Relaxed structures from a DFT study of these cases:
- an N vacancy with added H near the interface of Si3N4 on the polar faces of GaN
- an N vacancy near the interface of Si3N4 on the polar faces of GaN

They can include metastable forms and reference structures, such as a clean host or a free molecule. Learned potentials proposed many of the starting structures, and made any amorphous part.

A periodic cell (Ga75H22N145Si50, charge -2), relaxed in r2SCAN:
292
Lattice="11.4786 0 0 -0.4415 11.4701 0 -0.2932 -0.2245 23.9293" pbc="T T T"
H 7.284 10.311 0.015
N 10.158 1.217 0.444
N 0.028 6.618 0.532
N 9.176 4.392 0.672
N 1.679 0.412 0.833
N 6.988 1.954 0.777
N 3.834 2.7 0.833
N 0.76 3.552 0.826
N 6.127 4.967 0.755
N 3.055 5.764 0.835
N 2.157 8.852 0.829
N 10.534 9.625 0.782
N 4.297 11.081 0.775
N 8.297 7.346 0.912
N 5.255 8.07 0.879
N 7.422 10.399 1.009
Ga 8.73 2.486 1.261
Ga 0.402 1.665 1.366
Ga 5.69 3.158 1.413
Ga 10.944 4.858 1.414
Ga 4.745 6.252 1.412
Ga 1.784 7.019 1.361
Ga 10.128 7.831 1.353
Ga 0.828 10.169 1.414
Ga 9.238 10.956 1.35
Ga 6.527 0.264 1.451
Ga 3.362 0.888 1.463
Ga 2.582 4.079 1.463
Ga 7.842 5.551 1.455
Ga 6.99 8.607 1.55
Ga 3.907 9.328 1.494
N 0.352 1.727 3.33
N 8.791 2.488 3.263
N 10.962 4.809 3.318
N 1.696 7.081 3.329
N 10.1 7.825 3.296
N 9.225 10.913 3.318
N 6.524 0.189 3.394
N 3.462 0.934 3.404
N 5.649 3.248 3.362
N 2.568 3.99 3.395
N 7.87 5.532 3.36
N 4.812 6.306 3.369
N 6.991 8.607 3.442
N 3.898 9.357 3.405
N 0.789 10.105 3.378
Ga 1.668 0.431 4.011
Ga 10.089 1.222 4.005
Ga 7.008 1.986 3.973
Ga 3.896 2.722 4.034
Ga 0.8 3.497 4.002
Ga 9.207 4.259 3.987
Ga 6.103 5.022 4.025
Ga 3.021 5.797 3.987
Ga -0.054 6.583 4.012
Ga 8.345 7.323 4.018
Ga 2.109 8.85 4.035
Ga 7.449 10.415 4.016
Ga 5.222 8.075 4.058
Ga 10.516 9.593 4.053
Ga 4.337 11.146 4.066
N 7.006 1.984 5.931
N 0.818 3.485 5.946
N 9.215 4.271 5.925
N 3.034 5.788 5.932
N -0.042 6.537 5.915
N 8.3 7.329 5.914
N 7.442 10.416 5.949
N 1.673 0.434 5.966
N 10.091 1.215 5.952
N 3.902 2.728 5.976
N 6.113 5.022 5.955
N 5.203 8.094 5.978
N 2.112 8.87 5.97
N 10.493 9.56 6.014
N 4.334 11.153 6
Ga 6.555 0.204 6.611
Ga 3.431 0.953 6.632
Ga 0.376 1.718 6.638
Ga 8.766 2.496 6.596
Ga 5.673 3.244 6.601
Ga 2.578 4.016 6.602
Ga 10.992 4.779 6.59
Ga 7.884 5.567 6.585
Ga 4.788 6.297 6.601
Ga 1.708 7.067 6.588
Ga 6.993 8.619 6.577
Ga 3.872 9.362 6.628
Ga 9.212 10.891 6.631
Ga 0.765 10.123 6.665
Ga 10.051 7.723 6.852
N 8.751 2.565 8.54
N 5.677 3.27 8.547
N 11.03 4.754 8.537
N 7.91 5.653 8.505
N 4.822 6.294 8.54
N 1.832 7.064 8.512
N 6.903 8.702 8.498
N 6.525 0.234 8.565
N 3.441 0.984 8.584
N 0.399 1.741 8.606
N 2.598 4.016 8.558
N 3.843 9.376 8.563
N 0.763 10.19 8.61
N 9.168 11.043 8.556
Ga -0.013 6.629 9.03
Ga 8.524 7.644 9.012
Ga 9.214 4.38 9.114
Ga 6.189 5.066 9.144
Ga 5.209 8.103 9.13
Ga 10.079 1.298 9.199
Ga 7 2.009 9.183
Ga 3.917 2.761 9.211
Ga 0.854 3.515 9.246
Ga 3.063 5.793 9.194
Ga 2.057 8.867 9.215
Ga 7.442 10.43 9.174
Ga 4.307 11.148 9.168
Ga 1.694 0.442 9.288
H -0.367 8.198 9.298
Ga 10.369 9.673 9.38
N 9.208 4.352 11.049
N -0.048 6.606 11.042
N 8.378 7.398 10.993
N 10.067 1.278 11.147
N 6.161 5.007 11.101
N 3.025 5.81 11.147
N 5.25 8.063 11.075
N 4.279 11.105 11.114
N 6.996 1.974 11.159
N 3.915 2.778 11.177
N 0.845 3.53 11.248
N 2.128 8.851 11.188
N 7.44 10.421 11.157
N 1.745 0.459 11.295
N 10.563 9.836 11.493
Ga 10.97 4.875 11.636
Ga 6.485 0.16 11.702
Ga 8.774 2.59 11.69
Ga 7.901 5.664 11.668
Ga 4.815 6.265 11.692
Ga 10.124 7.939 11.688
Ga 7.028 8.596 11.662
Ga 3.922 9.284 11.727
Ga 3.517 0.989 11.835
Ga 5.69 3.25 11.762
Ga 1.666 7.055 11.788
Ga 0.355 1.725 11.859
Ga 2.609 4.069 11.915
Ga 9.127 11.04 11.908
Ga 0.924 10.136 12.041
H 0.2 1.544 13.401
N 6.092 -0.034 13.534
H 3.921 1.187 13.47
N 8.928 2.956 13.556
N 10.794 5.19 13.587
N 8.079 5.781 13.615
N 5.01 6.104 13.599
N 10.006 7.806 13.618
N 6.99 8.285 13.575
N 1.408 7.125 13.737
N 4.063 8.673 13.743
N 2.95 4.267 13.801
N 5.577 3.154 13.851
N 8.998 0.018 13.96
H -0.017 4.524 13.995
N 1.604 9.821 13.99
H 6.546 3.385 14.094
Si 9.144 4.579 14.066
Si 8.41 7.42 14.12
H 4.267 9.617 14.108
Si -0.216 6.83 14.245
Si 5.504 7.612 14.175
Si 4.559 4.649 14.341
H 0.436 2.655 14.442
Si 5.515 1.31 14.508
Si 2.393 8.328 14.474
H 9.299 10.979 14.485
Si 6.933 11.187 14.62
Si 8.793 1.723 14.715
N 0.548 3.38 15.16
N 7.2 1.381 15.264
Si 2.171 3.892 15.26
Si 0.895 10.586 15.263
N 1.505 0.796 15.511
N 9.197 4.332 15.741
N 10.666 10.63 15.685
N 3.359 2.719 15.846
N 8.471 7.859 15.844
N 4.626 0.426 15.899
N 10.069 1.831 15.918
N 5.695 7.64 15.897
N 6.578 10.169 15.925
N -0.385 6.782 16.011
N 4.705 4.816 16.082
Si 10.6 3.453 16.162
N 2.803 8.026 16.175
Si -0.124 0.797 16.272
Si 3.007 1.157 16.28
H 9.052 5.128 16.347
N 1.949 5.238 16.399
Si 7.038 8.582 16.425
Si 9.804 7.578 16.882
Si 4.378 7.913 16.893
N 1.288 10.024 16.914
Si 5.256 10.85 16.905
H 6.391 2.02 17.028
Si 4.533 3.323 16.968
Si 0.496 5.743 17.143
Si 3.448 5.378 17.195
Si -0.366 10.192 17.303
N 4.249 9.558 17.538
N 11.063 4.198 17.608
Si 2.511 9.148 17.598
N 5.687 2.336 17.705
H 6.806 6.034 17.826
N 2.582 1.337 17.93
N 10.302 8.904 17.94
N -0.157 0.31 18.005
N 9.393 6.429 18.08
N 4.068 6.679 18.097
N 7.086 8.753 18.145
N 6.852 0.105 18.167
N 3.496 3.985 18.193
H 2.024 0.602 18.336
H 8.747 2.122 18.627
N 0.602 6.731 18.587
Si 7.923 5.98 18.782
Si 2.665 2.718 18.93
Si 7.367 10.345 18.872
Si 10.054 3.873 19.042
Si 5.914 1.26 19.137
N 9.631 2.192 19.126
N 8.347 4.414 19.324
N 2.107 8.83 19.338
Si 10.354 0.672 19.42
Si 10.561 6.498 19.364
N 8.973 10.657 19.505
Si 10.106 9.281 19.64
Si 6.498 8.112 19.709
Si 4.274 6.261 19.817
N 4.972 -0.076 19.944
Si 1.601 7.25 19.94
N 1.286 3.011 19.956
N 3.797 2.29 20.124
N 10.918 4.962 20.069
N 5.423 4.886 20.16
N 7.494 6.846 20.237
N 2.562 5.843 20.268
N 9.896 7.755 20.315
N 4.892 7.908 20.269
N 6.633 9.741 20.31
N 6.392 2.461 20.355
Si 7.109 4.025 20.427
N 2.138 0.302 20.506
Si 1.113 4.636 20.607
N -0.031 9.872 20.596
Si 1.715 10.046 20.58
Si 4.889 3.353 20.75
Si 3.771 0.727 20.791
Si 4.776 9.725 20.797
Si 1.125 1.582 21.05
N 10.984 0.918 21.135
H -0.39 10.688 21.11
Si 8.689 7.354 21.464
H 0.161 8.214 21.52
N 0.701 7.35 21.559
N 3.135 9.862 21.672
Si 7.253 10.079 21.911
N 8.358 0.268 22.148
N 7.359 4.285 22.163
N 0.765 4.812 22.313
N 8.198 8.73 22.307
N 4.514 3.621 22.407
N 9.54 6.008 22.353
N 5.524 10.135 22.396
H 7.565 0.798 22.531
N 4.075 0.924 22.466
Si 9.8 1.24 22.511
N 1.673 2.286 22.529
N 10.117 3.016 22.513
H 5.494 6.101 22.553
Si -0.168 6.222 22.651
Si 8.964 4.378 22.833
Si 5.783 4.705 22.942
Si 3.426 2.389 23.046
Si 0.377 3.335 23.04
Si 4.047 10.814 22.96
H 1.913 8.64 23.736
H 10.175 9.398 23.69
H 7.952 7.273 23.831
H 4.993 7.9 23.789

A periodic cell (Ga75H22N145Si50, charge -2), relaxed in r2SCAN:
292
Lattice="11.4786 0 0 -0.4415 11.4701 0 -0.2932 -0.2245 23.9293" pbc="T T T"
H 7.252 10.357 0.006
N 10.149 1.22 0.445
N 0.018 6.619 0.536
N 9.171 4.391 0.671
N 1.667 0.414 0.838
N 6.977 1.957 0.78
N 3.823 2.701 0.838
N 0.75 3.553 0.832
N 6.11 4.968 0.753
N 3.037 5.766 0.847
N 2.141 8.85 0.837
N 10.522 9.627 0.781
N 4.286 11.082 0.779
N 8.281 7.346 0.903
N 5.231 8.071 0.868
N 7.408 10.412 1
Ga 8.72 2.486 1.262
Ga 10.114 7.832 1.348
Ga 9.225 10.959 1.344
Ga 0.391 1.666 1.373
Ga 5.678 3.16 1.415
Ga 10.935 4.861 1.421
Ga 7.828 5.546 1.441
Ga 4.73 6.253 1.414
Ga 1.767 7.019 1.376
Ga 0.815 10.171 1.418
Ga 6.513 0.271 1.459
Ga 3.349 0.888 1.467
Ga 2.57 4.079 1.472
Ga 6.969 8.617 1.519
Ga 3.892 9.33 1.499
N 0.341 1.727 3.34
N 8.781 2.486 3.265
N 10.951 4.814 3.328
N 7.852 5.515 3.341
N 1.674 7.079 3.346
N 10.079 7.824 3.29
N 9.21 10.916 3.311
N 6.51 0.192 3.399
N 3.447 0.932 3.41
N 5.634 3.244 3.364
N 2.554 3.991 3.405
N 4.796 6.306 3.372
N 6.962 8.619 3.41
N 3.88 9.357 3.41
N 0.776 10.104 3.382
Ga 1.655 0.427 4.02
Ga 10.077 1.219 4.009
Ga 6.997 1.987 3.976
Ga 3.882 2.72 4.04
Ga 0.786 3.498 4.013
Ga 9.194 4.258 3.985
Ga 6.087 5.019 4.022
Ga 3.006 5.798 3.996
Ga -0.079 6.59 4.03
Ga 8.302 7.318 3.965
Ga 2.094 8.849 4.046
Ga 10.497 9.597 4.041
Ga 7.435 10.414 4.01
Ga 5.209 8.077 4.056
Ga 4.324 11.146 4.07
N 8.216 7.306 5.84
N 7 1.981 5.935
N 9.206 4.268 5.924
N 3.014 5.792 5.944
N -0.081 6.563 5.942
N 7.434 10.411 5.946
N 1.66 0.425 5.98
N 10.083 1.211 5.957
N 3.887 2.722 5.983
N 0.802 3.493 5.961
N 6.09 5.009 5.95
N 5.185 8.095 5.979
N 2.101 8.868 5.983
N 10.476 9.567 5.995
N 4.327 11.152 6.005
Ga 6.552 0.2 6.612
Ga 3.421 0.946 6.64
Ga 0.367 1.717 6.643
Ga 8.762 2.492 6.599
Ga 5.662 3.235 6.604
Ga 2.571 4.016 6.609
Ga 10.974 4.798 6.592
Ga 7.863 5.558 6.57
Ga 4.78 6.294 6.601
Ga 1.691 7.073 6.611
Ga 6.977 8.614 6.571
Ga 3.865 9.363 6.632
Ga 9.203 10.886 6.641
Ga 0.748 10.109 6.679
Ga 9.945 7.756 6.775
H -0.33 7.838 8.248
N 8.775 2.54 8.544
N 11.035 4.825 8.548
N 7.901 5.6 8.491
N 4.854 6.289 8.541
N 1.917 7.066 8.542
N 6.94 8.691 8.501
N 6.547 0.227 8.567
N 3.442 0.97 8.591
N 0.4 1.745 8.613
N 5.675 3.249 8.55
N 2.604 4.014 8.566
N 3.884 9.377 8.567
N 0.784 10.153 8.633
N 9.208 10.97 8.57
Ga 8.533 7.574 8.962
Ga 9.222 4.365 9.114
Ga 6.193 5.039 9.149
Ga 0.133 6.614 9.128
Ga 5.244 8.097 9.138
Ga 10.091 1.246 9.204
Ga 7.013 2.003 9.186
Ga 3.916 2.746 9.218
Ga 0.853 3.525 9.246
Ga 3.118 5.776 9.213
Ga 2.12 8.878 9.236
Ga 7.464 10.422 9.183
Ga 4.328 11.152 9.175
Ga 1.694 0.429 9.301
Ga 10.441 9.537 9.4
N 9.219 4.362 11.047
N -0.026 6.652 11.042
N 8.364 7.39 10.977
N 10.076 1.284 11.148
N 6.165 5.001 11.106
N 5.258 8.064 11.081
N 4.298 11.112 11.121
N 7.008 1.977 11.162
N 3.921 2.781 11.183
N 0.848 3.549 11.244
N 3.039 5.813 11.162
N 2.151 8.869 11.209
N 7.461 10.421 11.165
N 1.76 0.471 11.304
Ga 10.976 4.896 11.633
Ga 10.108 7.985 11.647
N 10.596 9.873 11.576
Ga 6.506 0.162 11.71
Ga 8.788 2.595 11.69
Ga 7.903 5.668 11.67
Ga 4.832 6.267 11.704
Ga 7.038 8.595 11.664
Ga 3.946 9.295 11.744
Ga 3.531 0.993 11.84
Ga 5.699 3.248 11.769
Ga 1.699 7.077 11.814
Ga 0.363 1.734 11.858
Ga 2.617 4.072 11.922
Ga 9.148 11.049 11.927
Ga 0.943 10.153 12.08
H 0.211 1.575 13.402
N 6.101 -0.029 13.54
H 3.933 1.191 13.477
N 8.938 2.96 13.557
N 10.805 5.201 13.578
N 8.083 5.782 13.616
N 5.02 6.107 13.608
N 10.007 7.802 13.598
N 6.997 8.287 13.579
N 1.416 7.136 13.746
N 2.955 4.273 13.806
N 4.077 8.676 13.756
N 5.582 3.158 13.856
N 9.001 0.029 13.975
H -0.005 4.534 13.984
N 1.631 9.83 14.013
H 6.551 3.39 14.099
Si 9.152 4.585 14.063
Si 8.419 7.423 14.116
H 4.281 9.618 14.123
Si -0.215 6.844 14.241
Si 5.515 7.615 14.183
Si 4.566 4.651 14.347
H 0.44 2.665 14.442
Si 5.519 1.314 14.513
Si 2.406 8.335 14.49
H 9.305 10.989 14.492
Si 6.939 11.196 14.631
Si 8.797 1.731 14.721
N 0.552 3.39 15.16
N 7.203 1.391 15.272
Si 2.175 3.897 15.265
Si 0.904 10.591 15.276
N 1.507 0.803 15.517
N 9.207 4.341 15.738
N 10.673 10.632 15.692
N 8.478 7.866 15.843
N 4.63 0.429 15.905
N 10.075 1.839 15.923
N 3.363 2.723 15.851
N 5.703 7.643 15.906
N 6.582 10.174 15.931
N -0.38 6.789 16.009
N 4.71 4.82 16.089
Si 10.607 3.46 16.164
N 2.81 8.027 16.188
Si -0.121 0.801 16.278
Si 3.011 1.162 16.285
H 9.059 5.136 16.344
N 1.955 5.243 16.404
Si 7.046 8.587 16.428
Si 9.809 7.583 16.883
Si 4.386 7.916 16.903
N 1.294 10.03 16.927
Si 5.259 10.854 16.911
H 6.394 2.024 17.034
Si 4.536 3.326 16.974
Si 0.499 5.749 17.143
Si 3.452 5.381 17.2
Si -0.362 10.196 17.311
N 4.255 9.561 17.547
N 11.066 4.203 17.61
Si 2.517 9.151 17.608
N 5.689 2.339 17.711
H 6.809 6.036 17.826
N 2.584 1.341 17.934
N 10.305 8.907 17.945
N -0.155 0.314 18.011
N 9.395 6.433 18.08
N 4.075 6.681 18.105
N 7.091 8.756 18.149
N 6.854 0.109 18.174
N 3.498 3.988 18.198
H 2.027 0.605 18.339
H 8.748 2.126 18.63
N 0.604 6.735 18.59
Si 7.925 5.983 18.781
Si 2.665 2.721 18.934
Si 7.368 10.348 18.877
Si 10.056 3.876 19.043
Si 5.914 1.262 19.142
N 9.632 2.195 19.128
N 8.347 4.417 19.326
N 2.11 8.831 19.345
Si 10.354 0.675 19.424
Si 10.563 6.501 19.365
N 8.974 10.659 19.509
Si 10.106 9.283 19.644
Si 6.499 8.114 19.712
Si 4.275 6.263 19.824
N 4.972 -0.074 19.949
Si 1.601 7.252 19.945
N 1.287 3.014 19.961
N 3.798 2.291 20.126
N 10.919 4.966 20.071
N 5.423 4.887 20.166
N 7.494 6.847 20.238
N 2.562 5.845 20.274
N 9.896 7.756 20.317
N 4.894 7.91 20.276
N 6.632 9.742 20.313
N 6.392 2.463 20.36
Si 7.107 4.029 20.429
N 2.136 0.304 20.51
Si 1.113 4.638 20.612
N -0.032 9.874 20.601
Si 1.715 10.048 20.586
Si 3.77 0.729 20.795
Si 4.888 3.353 20.753
Si 4.776 9.727 20.802
N 10.982 0.92 21.137
Si 1.122 1.583 21.053
H -0.39 10.691 21.113
Si 8.689 7.354 21.464
H 0.159 8.215 21.524
N 0.699 7.351 21.565
N 3.134 9.864 21.677
Si 7.253 10.079 21.914
N 8.356 0.27 22.146
N 7.354 4.289 22.166
N 0.762 4.812 22.318
N 8.198 8.731 22.308
N 4.506 3.622 22.409
N 9.538 6.009 22.353
N 5.523 10.138 22.401
H 7.561 0.802 22.523
N 4.072 0.927 22.471
Si 9.797 1.242 22.512
N 1.668 2.287 22.534
N 10.114 3.017 22.513
H 5.487 6.104 22.552
Si -0.171 6.222 22.655
Si 8.96 4.379 22.833
Si 5.774 4.708 22.941
Si 3.419 2.391 23.05
Si 0.371 3.336 23.045
Si 4.043 10.816 22.964
H 1.897 8.633 23.744
H 10.166 9.4 23.69
H 7.943 7.27 23.822
H 4.953 7.895 23.777

A periodic cell (Ga75H22N145Si50, charge +2), relaxed in r2SCAN:
292
Lattice="11.4786 0 0 -0.4415 11.4701 0 -0.2932 -0.2245 23.9293" pbc="T T T"
H 7.246 10.286 0.028
N 10.159 1.221 0.444
N 0.03 6.618 0.551
N 9.181 4.393 0.688
N 1.686 0.419 0.85
N 6.99 1.957 0.806
N 3.837 2.705 0.839
N 0.762 3.554 0.838
N 6.128 4.974 0.764
N 2.167 8.846 0.831
N 10.537 9.623 0.788
N 4.301 11.083 0.784
N 3.057 5.767 0.874
N 8.303 7.346 0.936
N 5.264 8.071 0.897
N 7.417 10.394 1.018
Ga 8.739 2.485 1.232
Ga 0.4 1.666 1.343
Ga 10.134 7.825 1.335
Ga 9.231 10.964 1.304
Ga 6.525 0.262 1.435
Ga 3.375 0.893 1.444
Ga 5.687 3.164 1.395
Ga 10.948 4.86 1.405
Ga 7.84 5.547 1.447
Ga 4.753 6.253 1.405
Ga 1.784 7.019 1.351
Ga 0.841 10.169 1.374
Ga 2.583 4.073 1.453
Ga 3.916 9.331 1.484
Ga 6.995 8.606 1.554
N 0.353 1.717 3.331
N 8.795 2.482 3.265
N 10.965 4.808 3.338
N 10.105 7.828 3.325
N 9.22 10.918 3.303
N 6.533 0.18 3.399
N 3.473 0.935 3.404
N 5.652 3.248 3.366
N 2.573 3.99 3.403
N 7.869 5.534 3.38
N 4.811 6.306 3.387
N 1.694 7.078 3.354
N 3.907 9.352 3.413
N 0.812 10.105 3.365
N 7 8.599 3.47
Ga 7.008 1.981 3.938
Ga 1.684 0.435 3.969
Ga 10.091 1.22 3.979
Ga 3.901 2.721 4.014
Ga 0.811 3.479 3.966
Ga 9.201 4.242 3.952
Ga 6.092 5.014 4.007
Ga 3.024 5.791 3.969
Ga -0.043 6.572 3.975
Ga 8.34 7.315 3.983
Ga 5.223 8.07 4.048
Ga 2.124 8.85 4.011
Ga 10.531 9.636 3.95
Ga 7.454 10.418 3.995
Ga 4.344 11.147 4.043
N 7.001 1.972 5.922
N 0.82 3.468 5.928
N 9.2 4.247 5.915
N 1.691 0.429 5.958
N 10.094 1.195 5.959
N 3.899 2.731 5.974
N 6.105 5.023 5.96
N 3.011 5.794 5.953
N -0.058 6.532 5.967
N 8.339 7.323 5.971
N 5.228 8.082 5.993
N 2.13 8.861 5.973
N 10.531 9.612 5.968
N 7.459 10.4 5.962
N 4.345 11.148 5.995
Ga 10.11 7.823 6.437
Ga 10.973 4.717 6.506
Ga 7.872 5.519 6.538
Ga 6.558 0.199 6.588
Ga 3.45 0.954 6.607
Ga 0.385 1.698 6.606
Ga 8.753 2.462 6.565
Ga 5.669 3.228 6.576
Ga 2.574 4.006 6.585
Ga 4.774 6.288 6.593
Ga 1.718 7.077 6.587
Ga 6.996 8.623 6.56
Ga 3.901 9.366 6.594
Ga 0.821 10.135 6.615
Ga 9.212 10.892 6.606
N 8.746 2.48 8.525
N 5.669 3.236 8.533
N 10.964 4.557 8.463
N 7.876 5.556 8.485
N 4.751 6.291 8.548
N 1.653 7.13 8.54
N 7.02 8.626 8.514
N 3.919 9.368 8.54
N 6.56 0.187 8.557
N 3.46 0.969 8.57
N 0.393 1.662 8.59
N 2.563 4.016 8.552
N 0.832 10.138 8.607
N 9.216 10.891 8.582
H -0.066 5.404 8.795
Ga 9.158 4.266 9.136
Ga 5.223 8.075 9.146
Ga 10.075 1.245 9.204
Ga 6.982 1.973 9.191
Ga 3.906 2.757 9.217
Ga 6.086 5.009 9.161
Ga 2.958 5.801 9.211
Ga -0.166 7.304 9.179
Ga 8.217 7.303 9.161
Ga 2.201 8.893 9.245
Ga 7.439 10.402 9.215
Ga 4.337 11.153 9.183
Ga 1.749 0.451 9.301
Ga 0.881 3.398 9.261
Ga 10.601 9.923 9.437
N 9.194 4.364 11.037
N -0.088 6.721 11.001
N 8.356 7.402 11.031
N 10.058 1.258 11.136
N 6.137 5.002 11.103
N 2.987 5.82 11.144
N 5.248 8.059 11.073
N 4.28 11.109 11.114
N 6.993 1.979 11.153
N 3.895 2.775 11.167
N 0.821 3.545 11.229
N 2.157 8.859 11.187
N 7.432 10.412 11.172
N 1.719 0.445 11.267
N 10.556 9.797 11.384
Ga 10.959 4.911 11.607
Ga 6.471 0.179 11.732
Ga 8.77 2.583 11.704
Ga 7.862 5.63 11.731
Ga 4.786 6.264 11.714
Ga 6.986 8.613 11.723
Ga 5.665 3.229 11.791
Ga 1.677 7.078 11.82
Ga 10.074 7.944 11.787
Ga 3.948 9.304 11.778
Ga 3.493 0.984 11.878
Ga 0.345 1.724 11.87
Ga 2.604 4.065 11.938
Ga 9.094 11.051 11.947
Ga 0.972 10.136 12.072
H 3.71 1.117 13.447
H 0.208 1.507 13.398
N 8.957 2.962 13.543
N 10.807 5.224 13.542
N 6.11 0.017 13.558
N 8.093 5.787 13.624
N 5.015 6.109 13.599
N 6.986 8.282 13.591
N 1.399 7.146 13.727
N 9.995 7.839 13.653
N 4.065 8.694 13.745
N 2.956 4.287 13.797
N 9.037 -0.001 13.941
N 5.586 3.142 13.865
H 0.002 4.554 13.957
N 1.576 9.828 13.968
H 6.557 3.395 14.088
Si 9.169 4.585 14.071
H 4.27 9.624 14.146
Si 8.397 7.426 14.17
Si 5.496 7.614 14.205
Si -0.212 6.847 14.276
Si 4.56 4.656 14.365
H 0.454 2.666 14.451
Si 2.39 8.342 14.492
H 9.337 10.979 14.506
Si 5.616 1.343 14.605
Si 6.965 11.183 14.634
Si 8.846 1.735 14.722
N 0.552 3.424 15.129
N 7.273 1.385 15.289
Si 2.178 3.912 15.269
Si 0.894 10.608 15.265
N 1.52 0.814 15.505
N 9.223 4.344 15.732
N 10.668 10.65 15.677
N 3.374 2.742 15.841
N 4.663 0.463 15.905
N 10.11 1.848 15.905
N 5.694 7.652 15.908
N 8.466 7.855 15.865
N 6.592 10.174 15.929
N -0.385 6.788 16.014
N 4.714 4.835 16.089
Si 10.628 3.471 16.171
N 2.806 8.042 16.167
Si -0.101 0.808 16.294
Si 3.022 1.182 16.28
H 9.042 5.119 16.357
N 1.957 5.261 16.393
Si 7.038 8.588 16.456
Si 9.806 7.581 16.908
Si 4.375 7.926 16.909
N 1.285 10.024 16.894
Si 5.273 10.864 16.931
Si 4.542 3.342 16.987
H 6.439 2.073 17.085
Si 3.449 5.393 17.208
Si 0.506 5.751 17.16
Si -0.369 10.195 17.302
N 4.245 9.577 17.528
N 11.082 4.208 17.614
Si 2.509 9.169 17.611
N 5.697 2.361 17.727
H 6.812 6.04 17.84
N 2.594 1.351 17.925
N 10.301 8.912 17.943
N -0.144 0.313 18.006
N 9.4 6.426 18.09
N 4.064 6.697 18.105
N 6.854 0.116 18.177
N 3.494 3.999 18.197
N 7.084 8.764 18.161
H 2.058 0.605 18.343
N 0.606 6.747 18.591
H 8.732 2.137 18.682
Si 7.927 5.984 18.799
Si 2.674 2.726 18.939
Si 7.372 10.357 18.89
N 9.647 2.2 19.121
Si 10.065 3.88 19.056
Si 5.91 1.269 19.161
N 8.358 4.419 19.339
N 2.108 8.846 19.339
Si 10.361 0.679 19.423
Si 10.568 6.505 19.378
N 8.98 10.666 19.507
Si 6.503 8.117 19.727
Si 10.111 9.29 19.652
Si 4.279 6.27 19.832
Si 1.608 7.263 19.946
N 4.979 -0.078 19.957
N 1.302 3.02 19.969
N 3.821 2.289 20.116
N 10.933 4.971 20.08
N 5.429 4.894 20.173
N 2.567 5.854 20.275
N 7.5 6.853 20.253
N 9.899 7.763 20.323
N 4.895 7.916 20.278
N 6.643 9.746 20.326
N 6.405 2.465 20.377
Si 7.117 4.03 20.438
N 2.144 0.312 20.507
Si 1.13 4.647 20.616
N -0.027 9.881 20.604
Si 1.717 10.058 20.589
Si 3.777 0.73 20.797
Si 4.898 3.359 20.758
Si 4.781 9.725 20.81
N 10.99 0.929 21.137
Si 1.131 1.589 21.054
H -0.387 10.694 21.121
Si 8.694 7.366 21.476
H 0.164 8.227 21.528
N 0.705 7.362 21.568
N 3.136 9.866 21.684
Si 7.26 10.085 21.924
N 8.362 0.278 22.146
N 7.362 4.297 22.179
N 0.777 4.821 22.328
N 8.206 8.737 22.336
N 4.514 3.63 22.417
N 9.547 6.019 22.371
N 5.531 10.135 22.415
H 7.555 0.828 22.464
N 4.077 0.93 22.476
Si 9.802 1.251 22.489
N 1.674 2.288 22.542
N 10.119 3.025 22.525
H 5.491 6.12 22.571
Si -0.163 6.229 22.644
Si 8.968 4.388 22.834
Si 5.784 4.719 22.937
Si 3.427 2.397 23.043
Si 0.38 3.342 23.04
Si 4.049 10.817 22.958
H 1.932 8.622 23.737
H 10.168 9.379 23.695
H 5.012 7.904 23.806
H 7.956 7.282 23.853
